Calculated properties

r2SCAN+rVV10 predicts that a substrate-free Hf0.5Zr0.5O2 film 8 cation layers thick, cut parallel to the (001) plane of the tetragonal P42/nmc crystal (Miller indices referred to a 3.6 × 3.6 × 5.2 Å cell, alternating Hf and Zr planes, 2 O each replaced by 2 F per surface per 26 Å² cell) (remark: not checked against measurements; the film left that phase as it relaxed, and what it became depends on the search) has a surface excess energy per unit area, averaged over the top and bottom surfaces and referenced to the crystal and free HF and H2O at 0 K of -1.272 J m⁻², an E_form referenced to monoclinic P21/c bulk and free molecular HF and H2O at 0 K of -159.9 meV per cation, a substitution energy per O replaced with 2 F, relative to the clean slab, with HF as reactant and H2O as by-product (negative if exothermic) of -2.382 eV and a magnitude of the vacuum potential step across the slab of 0.00 eV.
one-shot HSE06 on r2SCAN+rVV10 orbitals and geometries predicts that a polar o-phase (Pca21) HfO2 (111) film with 5 layers of metal ions and vacuum on both sides (c as the polar axis, uptake of 4 HF per surface in a 45 Å² cell) (remark: not checked against measurements; includes the effect of the field from its faces' net charge) has a slab energy in excess of the bulk crystal and free HF at 0 K, divided by the total area of both surfaces of -0.744 J m⁻², an energy measured from the monoclinic (P21/c) bulk and a reservoir of free HF at 0 K of -136.8 meV per cation and a ΔE_ads per HF vs. the bare slab (exothermic if negative) of -1.473 eV.
PBEsol on r2SCAN+rVV10 geometries gives a polar o-phase (Pca21) ZrO2 (001) film with 6 layers of metal ions and vacuum on both sides (bulk polarization along c, both surfaces with 1 HCl adsorbed apiece per 27 Å² cell, surface polarity assigned as cleaved) (remark: not checked against measurements; the film left that phase as it relaxed, and what it became depends on the search) a slab energy in excess of the bulk crystal and free HCl at 0 K, divided by the total area of both surfaces of 0.578 J m⁻² and an energy measured from the monoclinic (P21/c) bulk and a reservoir of free HCl at 0 K of 212.9 meV per cation.